[LDA (VWN)] Ta2Te (P4/nmm): average DOS within approximately ±0.2 eV of the Fermi level = 0.722 states/eV per atom
[DFT (PBE)] BaMgCd2O4 (P4/mmm): average DOS within approximately ±0.2 eV of the Fermi level = 0.095 states/eV per atom
[DFT-LDA] ordered Cd0.8Zn0.2O (R-3m), +0.8% (0001) biaxial strain (remark: doubtful): average DOS within approximately ±0.2 eV of the Fermi level = 0.034 states/eV per atom
[DFT (r2SCAN)] ZrNiSi2 (Pmc21), +0.5% biaxial strain in the (100) plane: average DOS within approximately ±0.2 eV of the Fermi level = 0.542 states/eV per atom, E_strain = 0.639 meV/atom, direction-averaged in-plane stress σip (positive for tension) = 1.436 GPa
[DFT (PBEsol)] LiMgAgSn (F-43m): average DOS within approximately ±0.2 eV of the Fermi level = 0.190 states/eV per atom, mean Fermi velocity ⟨vF⟩ = 8.924 10⁵ m/s, GH = 19.54 GPa, E_Hill = 52.81 GPa, second-order elastic constant C11 = 64.67 GPa, second-order elastic constant C12 = 56.28 GPa
[DFT (PBEsol)] CoNi2Cu (P2/m), -1.2% biaxial strain in the (010) plane: average DOS within approximately ±0.2 eV of the Fermi level = 1.278 states/eV per atom, mean Fermi velocity ⟨vF⟩ = 2.442 10⁵ m/s, spin polarization ratio near the Fermi energy = -72.39 %, maximum local spin moment = 1.706 μB, E_strain = 4.861 meV/atom
[DFT (PBEsol)] ordered Zr0.5Ti0.5PdSi2 (Pm), (100)-plane biaxial strain: +2%, cell clamped out of plane: average DOS within approximately ±0.2 eV of the Fermi level = 0.309 states/eV per atom, E_strain = 10.84 meV/atom, direction-averaged in-plane stress σip (positive for tension) = 5.680 GPa
[revPBE] AlSb (Cmcm): average DOS within approximately ±0.2 eV of the Fermi level = 0.416 states/eV per atom
[DFT-LDA] NbWO5 (Amm2): average DOS within approximately ±0.2 eV of the Fermi level = 0.449 states/eV per atom
[PW91] B2 NiMn: average DOS within approximately ±0.2 eV of the Fermi level = 0.770 states/eV per atom, mean Fermi velocity ⟨vF⟩ = 3.223 10⁵ m/s, spin polarization ratio near the Fermi energy = -62.83 %, maximum local spin moment = 3.491 μB
[LAK] InAl2 (I4/mmm): average DOS within approximately ±0.2 eV of the Fermi level = 0.371 states/eV per atom, mean Fermi velocity ⟨vF⟩ = 13.35 10⁵ m/s
[DFT (PBE)] Fe3CoPdNi (P4mm): average DOS within approximately ±0.2 eV of the Fermi level = 1.121 states/eV per atom, spin polarization ratio near the Fermi energy = -73.54 %, maximum local spin moment = 2.914 μB
[DFT (PBEsol)] cubic ZrC: average DOS within approximately ±0.2 eV of the Fermi level = 0.153 states/eV per atom, mean Fermi velocity ⟨vF⟩ = 5.575 10⁵ m/s
[optB88-vdW] CuS (P4_2/mmc): average DOS within approximately ±0.2 eV of the Fermi level = 0.406 states/eV per atom, mean Fermi velocity ⟨vF⟩ = 5.967 10⁵ m/s
[DFT (PBE)] Fe6ZnSi (P2/m), -0.8% uniaxial strain along [100]: average DOS within approximately ±0.2 eV of the Fermi level = 0.633 states/eV per atom, spin polarization ratio near the Fermi energy = -2.54 %, maximum local spin moment = 2.473 μB, E_strain = 0.747 meV/atom, σ (uniaxial, tension positive) = -2.347 GPa
[DFT (PBEsol)] CuBiOTe (P4/nmm), +1% biaxial strain in the (001) plane, other dimensions held (remark: doubtful): average DOS within approximately ±0.2 eV of the Fermi level = 0.119 states/eV per atom
[DFT (r2SCAN)] ZrPd4AuZn2 (R-3m), at 10 GPa: average DOS within approximately ±0.2 eV of the Fermi level = 0.509 states/eV per atom
[DFT (PBEsol)] Mo2Co2Ni (I4/mmm), +0.75% (110) biaxial strain: average DOS within approximately ±0.2 eV of the Fermi level = 1.119 states/eV per atom, spin polarization ratio near the Fermi energy = -54.51 %, maximum local spin moment = 1.104 μB, E_strain = 0.750 meV/atom, direction-averaged in-plane stress σip (positive for tension) = 1.260 GPa
[PBE+D3(BJ)] TaTe2 (P63/mmc): average DOS within approximately ±0.2 eV of the Fermi level = 0.760 states/eV per atom
[rev-vdW-DF2] HfSnS2Se2, nanosheet: average DOS within approximately ±0.2 eV of the Fermi level = 0.227 states/eV per atom
[DFT-LDA] NbH (I4/mmm), (001)-plane biaxial strain: +1.5%, cell clamped out of plane: average DOS within approximately ±0.2 eV of the Fermi level = 0.521 states/eV per atom, mean Fermi velocity ⟨vF⟩ = 4.836 10⁵ m/s
[PBEsol+U] MgAuGa (P-62m) (remark: doubtful): average DOS within approximately ±0.2 eV of the Fermi level = 0.271 states/eV per atom
[DFT (PBE)] BaCrSb2 (I4/mmm), at 6 gigapascals: average DOS within approximately ±0.2 eV of the Fermi level = 0.656 states/eV per atom, maximum local spin moment = 2.823 μB
[LAK] TiWAgCu (P4mm): average DOS within approximately ±0.2 eV of the Fermi level = 0.926 states/eV per atom, mean Fermi velocity ⟨vF⟩ = 2.811 10⁵ m/s